Q: What does PBE0-D3(BJ) give for gaseous SiH3(NC4H8) (NC4H8: pyrrolidino)?
A: The shortest Si–H bond distance between the central atom and a ligand is 1.486 Å, the maximum Si-H distance between the central atom and its ligands is 1.496 Å, the Si-L bond length (L bound through N) is 1.714 Å, the q_IAO of the central Si is 0.78 e and the net Bader charge on the Si center is 2.82 e.

Task: estimate the RPBE result for interstitial O in Mo (space group Im-3m) (remark: not checked against measurements).
Answer: site energy of O relative to its most favourable site, E_f − E_f,min 0.00 eV

Task: estimate the HSE06 ΔSCF on r2SCAN+rVV10 geometries result for a C atom (in C2H5O3Zn; bonded to 3 H and C) of the adsorbed product of the step O-ZnEt* + O3 → O-Zn(OOOEt)* (earlier: ZnEt2 binds at O-H and loses Et as C2H6) on hydroxylated wurtzite ZnO(0001), with 5.6 bridging OH per nm² (coverage 0.92 per nm²) (remark: its lab check passed, but had no case like this; the slab has an unscreened polarization field; the slab's own field lowers the top's lines by roughly 0.2 eV against the substrate's; the product may have lower forms).
Answer: EB(C 1s) (adsorbate-free surface E_vac = 0, calibrated to one experimental line) 288.57 eV

Task: estimate the DFT-PBEsol result for an anatase cell of 8 TiO₂ units with 2 In and 1 W occupying Ti positions (lowest-energy configuration found, zero stress, space group P1, axes of the ideal anatase cell with a ≤ b) (remark: the same calculation in PBEsol on the r2SCAN+rVV10 structure missed its lab check).
Answer: electronic dielectric constant along a 5.82, ε∞ along b 5.65 and ε^∞_cc 5.48

Task: estimate the HSE06 ΔSCF on r2SCAN geometries result for a defect pair of a vacancy on the O sublattice and a vacancy on the Si sublattice (V_O–V_Si) in alpha-quartz SiO₂ (charge 0, atom: O with 2 Si at 1.59 Å, 2.5 Å from the defect) (remark: such values missed their lab check; the pair came apart as it relaxed).
Answer: change in oxygen 1s binding energy from its perfect-crystal value -0.23 eV

Q: What does rev-vdW-DF2//r2SCAN+rVV10 give for the etch step (*Ge)GeH3 + H(g) → *Ge• + GeH4(g) (H• breaking the last Ge-Ge back bond; once the site has reacted with 2 H2) on hydrogen-terminated germanium (111) with one Ge-H bond per top-layer atom (1.25 nm² surface cell) (remark: not checked against measurements; may include the relief of strain in an etched pit)?
A: The reaction energy ΔEr (free reactants → free products) is -1.88 eV, the energy of the adsorbed products relative to the separated reactants is -2.14 eV and the energy required to desorb the volatile reaction product is 0.27 eV.

Task: estimate the r2SCAN+rVV10//rev-vdW-DF2 result for the reaction Ti(C2H4)Cl3* → TiCl3* + C2H4* on Al-terminated γ-TiAl(110) (remark: the same calculation in rev-vdW-DF2 missed its lab check; the slab's lower magnetic state isn't used).
Answer: energy barrier for the surface reaction from the adsorbed initial state 0.72 eV

Task: estimate the DFT-r2SCAN result for a Ga atom (bonded to 4 O; 3.48 Å from the defect) at an O vacancy holding one H (charge -1; as H on metal; the missing O was bonded to 1 In and 2 Ga; nearest metals Ga at 1.8 Å, In at 2.0 Å, Ga at 2.7 Å, Ga at 3.0 Å and Ga at 3.5 Å) in amorphous In-Ga oxide (In:Ga = 3:1) (remark: such values missed their lab check; a learned potential made the glass; it may ionize in a larger cell; metals trap two of the electrons, and in HSE06 such forms are almost never as stable as charge +1).
Answer: ⁷¹Ga quadrupole coupling constant (C_Q) -14.6 MHz and η (EFG) 0.63

Task: estimate the DFT-r2SCAN result for V_N near the Si₃N₄/Al₀.₂₅Ga₀.₇₅N interface on the polar faces of Al₀.₂₅Ga₀.₇₅N (1.2 Å into the amorphous Si3N4 from interface 1, the metal face, (0001), of Al0.25Ga0.75N against Si3N4, at a site bonded to 1 Ga + 2 Si, Fermi level at the VBM of Al0.25Ga0.75N, against N2 molecules) (remark: one site in one model; not checked against measurements).
Answer: E^f (q = +3) 1.00 eV, E^f (q = +2) 1.68 eV, E^f (q = +1) 1.84 eV, E^f (q = 0) 4.17 eV and E^f (q = -1) 6.73 eV

Q: What does HSE06 on r2SCAN+rVV10 geometries give for monoclinic (P21/c) ZrO₂ with Nb on 3.12% of cation sites and N on 1.56% of anion sites (zero external stress, random alloy modelled by one Zr₃₁NbO₆₃N SQS) (remark: not checked against measurements)?
A: The highest occupied state relative to that of the ferroelectric Pca2_1 phase (anion alignment) is -0.06 eV and the lowest unoccupied level relative to that of the polar Pca21 phase, aligned at the anions is -0.07 eV.

Q: What does r2SCAN+rVV10 give for the band of the Ge-H stretch of GeH bonded to three Si (one mode per cell) at the reacting site before the step Cl* + H* → HCl(g) (at neighbouring atoms of two dimers in one row (Ge-Cl and Ge-H)) on otherwise clean Si(001)-2×1 (2.4 nm² cell)?
A: The average interatomic distance in the bonds that stretch is 1.531 Å and the axial component of the bond's Cartesian interatomic force constant is 15.7 eV/Å².

Q: What does r2SCAN with half a core hole give for an O atom (neighbours In at 2.04 Å (which has 4 O), Zn at 2.08 Å (5 O), In at 2.10 Å (6 O)) in amorphous InGaZnO₄ (a-InGaZnO₄) (pristine, quenched model 5, 1 eV broadening, energies calibrated against the measured ZnO peak) (remark: such values missed their lab check; a learned potential made the glass)?
A: The O K-edge absorption onset at a cross section of 0.25 Mb is 531.25 eV, the intensity-weighted mean energy of the O K-edge absorption (528–548 eV) is 538.42 eV, the O K-edge XAS peak position (1st of 4 peaks) is 533.3 eV, the absorption peak position E_peak at the O K edge (peak 2 of 4) is 538.3 eV, the position of the 3rd of 4 oxygen K-edge X-ray absorption peaks is 540.0 eV and the photon energy of the 4th of 4 absorption maxima at the oxygen K edge is 543.8 eV.